At the HSE06 on r2SCAN geometries level, an In atom (bonded to 5 O; 3.09 Å from the defect) at an O vacancy holding one H (charge +1; as H on metal; the missing O was bonded to 3 In and 1 Zn; nearest metals In at 1.9 Å, In at 2.3 Å, In at 2.3 Å, Zn at 2.7 Å and In at 3.3 Å) in amorphous In-Zn oxide (In:Zn = 2:1) (remark: such values missed their lab check, which had only other elements; a learned potential made the glass) shows a nuclear quadrupole interaction constant C_Q(¹¹⁵In) of 176 MHz. According to GGA-PBEsol, the band of the Si-O stretch of OH bonded to Si (mixed with the bend of OH bonded to Si; motion of the slab's own bonds; one mode per cell) at the reacting site before the step O-Hf(OMe)3* + H2S → O-Hf(OMe)2(SH)* + MeOH (earlier: Hf(OMe)4 monomer binds at O-H and loses OMe as MeOH) on α-cristobalite SiO2(101) with 4.9 single silanols per nm² (1.6 nm² cell) (remark: not checked against measurements; rough, from few k-points) has an IIR per cell (in-plane, x + y) of 59 km/mol. According to binary-encounter-Bethe (BEB) theory on G0W0 levels//ωB97X-D3(BJ), gaseous Rh(allyl)3 (name: tris(allyl)rhodium) (remark: not checked against measurements) has a peak value of the total electron ionisation cross-section Q_ion of 33.0 Å² and an energy of the electron-impact ionisation cross-section maximum of 70 eV. At the ωB97M-V/SMD//B3LYP-D4 level, the aqueous cleavage of the Si-O bond of Si(OH)2F-OH by HF2⁻ with NH4⁺ (3 further explicit waters, etchant at 1 mol/L, its parts already together, associative path) (remark: this method missed its lab check; the change with temperature is unreliable) shows a Gibbs free energy of activation ΔG‡ at 80 °C for the greatest climb from the reactants or any previously reached minimum of 39.9 kJ mol⁻¹ and a log10 of the reaction rate per bond in 1/s from the Eyring equation at 80 °C with the preassociated etchant complex at 1 M of 7.0. At the r2SCAN on HSE06 geometries level, Hf on In's site next to interstitial F in bixbyite In2O3 [Ia-3] (charge +1, spin 1/2, on the In site with 6 O at a mean 2.19 Å, about C1 symmetry, nucleus: In with 6 O at 2.11 to 2.34 Å, 2.34 Å from the atom with the most spin) (remark: a lower, rearranged state exists; the sign means little, as η is near 1) shows a NQCC of ¹¹⁵In of 137 MHz. According to HSE, Ga on Hf's site next to Ta on Hf's site in HfZrO4 [Pc] (polar orthorhombic phase, Hf and Zr in alternate (001) planes, charge -1, spin 1/2, about C1 symmetry, nucleus: Zr with 7 O at 2.03 to 2.29 Å, 3.44 Å from the atom with the most spin) (remark: not checked against measurements) has a quadrupolar coupling constant of ⁹¹Zr of -23.8 MHz and an asymmetry of the EFG tensor of 0.71. According to r2SCAN-D4/SMD//B3LYP-D4, Si nitride Si-N scission by HCl (Si(NH2)3-NH2 cluster, aqueous phase) (3 further explicit waters, etchant at 1 mol/L, its parts already together, direct path with no adduct) (remark: this method missed its lab check) has a relative free energy of the product complex (PC) at 25 °C, with the sum of the isolated reactants set to zero of -63.0 kJ mol⁻¹. According to r2SCAN+rVV10, the reaction Si-N + HCl → Si-Cl + H-N of one molecule with one Si-N bond in amorphous silicon nitride with excess silicon and 13 at.% incorporated H (SiN:H, simulated as Si52N56H16) (mean over 3 typical bonds) (remark: this method missed its lab check on reaction energies; the glass is a bond-switching model; many such bonds gave no path; at some sites the attacked bond doesn't fully break) has a ΔE_rxn (vs. free molecule + empty glass, negative = favourable) of 0.66 eV. According to r²SCAN, a vacancy on the indium sublattice paired with a silicon substitutional on indium (VIn–SiIn) in zinc-blende InP [F-43m] (charge -1, C1 symmetry, local vibrational mode: the 3rd highest of 7) (remark: a nearby empty level may soften the modes too much) has a harmonic frequency of 391 cm-1, a harmonic frequency calculated in the 64-atom host supercell with one k-point of 391 cm-1 and a wavenumber ν̃ in the harmonic approximation (Si-30 replacing Si-28 on the defect's Si site) of 384 cm-1. At the RPBE//r2SCAN+rVV10 level, the etch step (*Ge)3Ge(OCH3) + HF(g) → (*Ge)2GeF(OCH3) + *GeH (HF breaking the Ge-Ge back bond) on Ge(111) with a full layer of H, one on each top Ge atom (1.25 nm² cell) (remark: r2SCAN+rVV10 missed its lab check on barriers) shows an activation energy from the adsorbed state of 2.26 eV, a transition state energy with respect to the separated reactants of 1.96 eV and an activation barrier in the reverse direction of 1.22 eV. At the HSE06 at r2SCAN's lattice level, a carbon interstitial paired with substitutional sulfur (C_{i}–S_{C}) in C [Fd-3m] (charge +2, C1 symmetry) shows a shortest C–C bond length at the defect of 1.302 angstrom. At the r2SCAN+rVV10 level, the reaction SiF4(g) → SiF3* + F* (dissociative adsorption; SiF3 goes to the Si atom and F to the C atom) at an atom of a step's edge and the lower terrace's nearest (bare Si and bare C) on otherwise H-terminated 4H-SiC(000-1) with bilayer steps (2.62 nm² cell) shows a ΔZPE‡ (transition state minus adsorbed state) of -0.05 eV, a zero-point energy correction to the transition-state energy relative to the separated reactants of -0.04 eV, a zero-point energy correction to the adsorption energy before reaction of 0.01 eV and a change in zero-point energy from the separated reactants to the product of 0.03 eV.